Compound & Space group & Case & Method & Remark & Result \\
\hline
tetragonal U3Si & - & (101) slab, 4.8 Å thick film & LDA & - & E_vac − EF 3.89 eV \\
cubic MgHfFe4 & F-43m & - & PBEsol & - & N(E) within ~0.4 eV of EF 0.854 states/eV per atom; degree of spin polarisation around EF 1.58 %; maximum site-projected spin moment 1.556 Bohr magnetons \\
tetragonal Ca2CuFeO3S & P4/nmm & (100) slab, 9.4 Å thick film & PBEsol & - & total magnetic moment per atom 0.51 μB/atom \\
trigonal Ti2TaMo3 & P3m1 & (11-20) slab, 4.5 Å thick film & HSEsol & doubtful: it includes the strain energy of another functional's geometry & surface energy 2.86 J m-2 \\
BaAu2InBi & I-4m2 & Ga substituting for In, 1 in 5 & r2SCAN+SOC & - & N(E) within ~0.4 eV of EF 0.441 states/eV per atom \\
cubic Cr3MoFe16Rh4 & P-43m & - & PBEsol & doubtful & N(E) within ~0.4 eV of EF 0.974 states/eV per atom; degree of spin polarisation around EF 10.62 %; maximum site-projected spin moment 2.224 Bohr magnetons; mixing enthalpy with respect to F-43m CrFe4Rh and F-43m MoFe4Rh 0.206 meV per atom \\
trigonal Cd5ZnS4Te2 & P3m1 & Se-on-Te substitution (Se_Te) (site 2 of 2), 1-in-8 replacement & PBEsol & - & substitution energy -0.60 eV \\
trigonal Ba3ScRu2O9 & P-3m1 & La-on-Ba substitution (La_Ba) (site 1 of 2), 1-in-6 replacement & PET-OMat-S (machine-learned potential) & - & substitution energy -1.83 eV \\
rhombohedral LaYS2 & R-3m & (11-20) slab, 3.9 Å thick film & r2SCAN & - & mean NN distance 2.650 Å; extent of the slab's atomic coordinates along the surface normal 2.212 Å; shortest interatomic distance 2.599 Å \\
rhombohedral RhPt4 & R-3m & Ir-on-Pt substitution (Ir_Pt) (next to 12 Pt), 1-in-28 replacement & PET-MAD-S 1.6 (machine-learned potential) & - & substitution energy 0.29 eV \\
tetragonal Co4Pt3Pd2Ni & P4/mmm & (110) slab, 7.5 Å thick film & PBEsol & - & N(E) within ~0.2 eV of EF 1.392 states/eV per atom; degree of spin polarisation around EF -62.31 %; maximum site-projected spin moment 2.073 Bohr magnetons \\
monoclinic Nb2Te3 & P2_1/m & neutral Te vacancy defect (v_Te) (3-fold site), Te-rich limit, 30-atom supercell & PET-MAD-S 1.6 (machine-learned potential) & - & formation energy E_f 2.79 eV \\
trigonal BiSb2Te3 & P-3m1 & I-on-Te substitution (I_Te) (next to 3 Sb), 1-in-18 replacement & HSE06+D3(BJ) & doubtful: it includes the strain energy of another functional's geometry & substitution energy 0.27 eV \\
orthorhombic Sc2InAl3N6 & Pmm2 & - & r2SCAN & - & lattice parameter along the a axis 3.023 Å; unit-cell edge length b 4.377 Å; cell parameter along the c axis 9.150 Å \\
CuAu-type NbIr & - & (101) slab, 11.4 Å thick film & WC & doubtful: it includes the strain energy of another functional's geometry & surface energy 2.47 J m-2 \\
cubic Ni3Bi2Se2 & I2_13 & neutral Se vacancy defect (v_Se), relative to the pure elements, supercell of 28 atoms & PBEsol & - & formation energy E_f 2.01 eV \\